Within r²SCAN+rVV10, C30H32N6O2 [P-1, triclinic] is found to have a mean C Bader volume of 9.9 Å3, a mean H Bader volume of 6.8 Å3, a mean O Bader volume of 13.0 Å3 and a mean N Bader volume of 12.7 Å3.
C20H16F2Ge [Cc, monoclinic] was studied in r²SCAN+rVV10, where its mean Ge Bader volume equals 11.9 Å3, its mean C Bader volume equals 12.0 Å3, its mean H Bader volume equals 6.8 Å3 and its mean F Bader volume equals 16.2 Å3.
Within r²SCAN+rVV10, NbTe3 [Cmcm, orthorhombic] is found to have a mean Nb Bader volume of 14.8 Å3 and a mean Te Bader volume of 30.8 Å3.
AgGa3Pd4Sr2 [P-4m2, tetragonal] was studied in r²SCAN, where its mean Sr Bader volume equals 18.6 Å3, its mean Pd Bader volume equals 23.2 Å3, its mean Ag Bader volume equals 20.7 Å3 and its mean Ga Bader volume equals 17.4 Å3.